DFT results

Si(110):H with one Si–H bond per top-layer atom, reaction Si-H* + SiH3Me → Si-SiH2Me* + H2 (SiH3Me = methylsilane), 1.25 nm² supercell / HSE06-D3(BJ)//r2SCAN+rVV10 (remark: not checked against measurements) / energy of the adsorbed products relative to the separated reactants: -0.23 eV / ΔE, separated reactants → separated products: -0.16 eV / E_des of the gaseous product: 0.06 eV
amorphous Si2N2O, reaction Si-O + HCl → Si-Cl + H-O of one molecule with one Si-O bond, at one 1.6 Å bond picked as typical, with the attacked Si bonded to 3 O and 1 N, and the leaving O to 2 Si at an angle of 145° to the bond / r2SCAN on r2SCAN+rVV10 geometries (remark: the same calculation in r2SCAN+rVV10 missed its lab check on reaction energies; a learned potential made the glass; other bonds change too; the attacked bond doesn't fully break) / reaction energy relative to the gas-phase molecule and the pristine glass (negative = exothermic): 1.99 eV
a-HfO₂ (6.7 OH/nm²), reaction O-H* + Ru(chd)(CO)3 → O-Ru(CO)3(chd·H)* (Ru(chd)(CO)3 = tricarbonyl(1,3-cyclohexadiene)ruthenium), 1.19 nm² supercell / optB88-vdW//r2SCAN+rVV10 (remark: not checked against measurements; includes a surface proton's move; one patch of a glass that a learned potential made) / energy of the adsorbed products relative to the separated reactants: 0.46 eV
a-Si₃N₄ with 4.3 NH₂/nm² and 4.3 NH/nm², reaction N-H* + HfCpCl3 → N-Hf(C5H5)Cl2* + HCl (HfCpCl3 = trichloro(cyclopentadienyl)hafnium), 1.16 nm² supercell / HSE06-D3(BJ)//r2SCAN+rVV10 (remark: not checked against measurements; its edge-sharing tetrahedra may be unusually reactive; one patch of a glass that a learned potential made; the adsorbed by-product has given its proton to another atom; the slab has a lower form) / energy of the adsorbed products relative to the separated reactants: -1.18 eV / E_des of the gaseous product: 0.70 eV
surface reaction SiH₂N(C(CH₃)(NCH(CH₃)₂))(CH(CH₃)₂)(ads) → iPr-amd(ads) + SiH₂(ads) on NiSi₂(111) with Si termination, iPr-amd: N,N'-diisopropylacetamidinate / optB88-vdW//rev-vdW-DF2 (remark: not checked against measurements) / ΔEr (each adsorbed species calculated separately): 0.10 eV
the reaction Al(acac)* → Al* + acac* on Mo(321), acac: acetylacetonate / RPBE//rev-vdW-DF2 (remark: this method puts whole depositions too far uphill) / ΔEr (each adsorbed species calculated separately): 0.15 eV
elementary step Al(C₂H₅)₃Cl* + Ti(CH₃)Cl₂* → Al(C₂H₅)₂Cl* + Ti(C₂H₅)(CH₃)Cl₂* on the Al-terminated (110) surface of γ-TiAl / RPBE//rev-vdW-DF2 (remark: this method puts whole depositions too far uphill; may include the slab's own magnetism) / ΔEr (each adsorbed species calculated separately): -0.31 eV
fluorinated α-phase Al₂O₃(0001) with 15.3 F per square nanometre, ligand transfer F* + BCl3 → Cl* + BFCl2, which hands Cl to a top Al atom (originally bonded to 3 O and 3 F; already with 1 Cl in place of as many F), 1.37 nm² surface cell / RPBE//r2SCAN+rVV10 (remark: not checked against measurements; a surface atom is also pulled from its site) / energy of reaction from the isolated reactants to the adsorbed products, without desorption: 1.95 eV
the reaction CHCHCHC* → CCHCHC* + H* on Co(0001) / RPBE//rev-vdW-DF2 (remark: not checked against measurements) / ΔEr (each adsorbed species calculated separately): -0.03 eV
SiCl₂CH₂CHCH₂(ads) → CH₂CHCH₂(ads) + SiCl₂(ads) on mixed-terminated (Ni/Si) NiSi(111) / optB88-vdW//rev-vdW-DF2 (remark: not checked against measurements) / ΔEr (each adsorbed species calculated separately): -0.42 eV
dissociation of adsorbed Si₃H₈ into SiH₃SiHSiH₃* and H* on Si-terminated TaSi₂(10-12) / optB88-vdW//rev-vdW-DF2 (remark: not checked against measurements; an adsorbate has partly split) / ΔEr (each adsorbed species calculated separately): -0.71 eV
Al(C₂H₅)Cl₂(a) → Al(C₂H₅)Cl(a) + Cl(a) on RhAl(110)-Al/Rh / RPBE//rev-vdW-DF2 (remark: this method puts whole depositions too far uphill) / ΔEr (each adsorbed species calculated separately): -0.08 eV
otherwise clean Al₀.₂₅Ga₀.₇₅N(10-10) surface, reaction Mg(C5H5)2(g) + NH2* → NH(MgC5H5)* + C5H6(g) (exchange with a surface group; the two bonds swap partners) at a surface Ga atom, next to an H-covered N atom, in-plane cell area 1.29 nm² / ωB97M-V//r2SCAN+rVV10 (remark: not checked against measurements; one random arrangement of the alloy) / energy of reaction between isolated reactants and isolated products: -1.86 eV / energy of reaction from isolated reactants to adsorbed products, before any product desorbs: -2.57 eV / desorption energy of the gas-phase product: 0.71 eV
decomposition CH₃* → CH₂* + H* over Ni-terminated δ-Ni₂Si(100), indexed with b < a < c / optB88-vdW//rev-vdW-DF2 (remark: not checked against measurements) / ΔEr (each adsorbed species calculated separately): 0.49 eV
IrF₆* → IrF₅* + F* on Ir(111) / r2SCAN+rVV10//rev-vdW-DF2 (remark: this method puts whole depositions too far uphill) / ΔEr (each adsorbed species calculated separately): -0.82 eV
otherwise H-covered Si(001) with a (2×1) reconstruction, reaction I* + H* → HI(g) (recombinative desorption) at neighbouring atoms of two dimers in one row (Ge-I and Ge-H), 2.36 nm² surface cell / HSE06-D3(BJ)//r2SCAN+rVV10 (remark: not checked against measurements) / overall reaction energy, products separated: 2.85 eV